Computed values

tetragonal CoFe2MnNi8 (space group P4/mmm), V_Ni^0 center (site 1 of 3), 48-atom supercell, elemental reference states
functional: PBEsol
E_form: 2.11 eV

NiAuSn2 (space group Pmmn)
functional: PBEsol
volume: 19.6 A^3/atom

cubic Mo15Nb (space group Pm-3m), Nb_Mo^0 center (site 4 of 4), supercell size: 32 atoms, chemical potential limit: Nb-rich
functional: r2SCAN
E_form: -0.37 eV

RhCoP (space group P4/nmm), (100) surface, 14.0 Å film
functional: PBEsol
surface energy per unit area: 2.32 J/m2

Y4Cd4AlGa3 (space group Imm2)
functional: PET-OMat-S (machine-learned potential)
maximum phonon frequency at Γ (simulation cell): 281.1 1/cm

orthorhombic Pd4SiSr (space group Pmma), Y_Sr center, substituted fraction x = 1/4
functional: PBEsol+SOC
density of states N(E) averaged over approximately EF ± 0.4 eV: 0.336 states/eV per atom

hexagonal Bi2Ge3O9 (space group P63/m), W_Ge center, substituted fraction x = 1/6
functional: HSE06
remark: doubtful: it includes the strain energy of another functional's geometry
substitutional energy: 1.53 eV

monoclinic Al9Nb2Ta (space group C2/m), (100) slab, 8.6-Å-thick slab
functional: r2SCAN
mean nearest-neighbour distance: 2.686 Å
film thickness (nucleus to nucleus): 7.403 Å
minimum distance between any two atoms: 2.624 Å

trigonal Hg2Te3Zn (space group P3m1), (11-20) slab, 9.0-Å-thick slab
functional: HSE06
computed energy gap: 1.61 eV

trigonal Mo4Ta2W3 (space group P-3m1)
functional: r2SCAN+SOC
computed energy gap: 0.00 eV

CdZn2S3 (space group P31m), (10-10) surface, 17.5 Å film
functional: BLYP+D3
CBM depth below vacuum: 3.38 eV

tetragonal Fe3PdTi4 (space group P4/mmm), V_Fe^0 center (site 3 of 3), 32-atom supercell, elemental reference states
functional: PBEsol
E_form: 1.35 eV

hexagonal BiPSc2 (space group P63/mmc)
functional: PBEsol
remark: doubtful: it relaxed to a cell whose proportions differ from the given one's by over 8%
density of states N(E) averaged over approximately EF ± 0.4 eV: 0.620 states/eV per atom

Cd2SSe (space group P-1)
functional: PBEsol+D3
computed HOMO-LUMO gap: 0.084 eV

Ga2Al3P4As (space group Imm2), neutral Al vacancy (site 1 of 3), 30-atom cell, from the pure elements
functional: r2SCAN
E_form: 5.06 eV

trigonal BrNb4Pt4S15 (space group P3m1)
functional: r2SCAN+D3(BJ)
density of states N(E) averaged over approximately EF ± 0.4 eV: 0.303 states/eV per atom